Simulation summary

| Crystal | Symmetry | Case | Functional | min. Eg^dir (G0W0, HSE06 start) [eV] | Smallest vertical gap relative to the band gap Eg, both from HSE06-based G₀W₀ [eV] |
|---|---|---|---|---|---|
| ZrTeSe₂ | #11 | start: HSE06 | G0W0@HSE06 | 0.77 | 0.17 |
| SnPb₂O₆ | #58 | start: HSE06 | G0W0@HSE06 | 1.46 | 0.00 |